compound	symmetry	system	functional	result
L12 Pt3Cd	-	+0.8% (001) biaxial strain	DFT (r2SCAN)	volume per atom 16 A^3/atom
In3P2As	P63mc	-	r2SCAN+D3(BJ)	computed energy gap 0.7 eV
NiAs-type barium oxide	-	+2% biaxial strain in (10-10), no Poisson relaxation	AM05	elastic strain energy 8.871 meV per atom; mean in-plane stress (negative in compression) 3.341 GPa
TaRhCoZn	I-4m2, #119	under 20 GPa	optB86b-vdW	computed energy gap 0.0 eV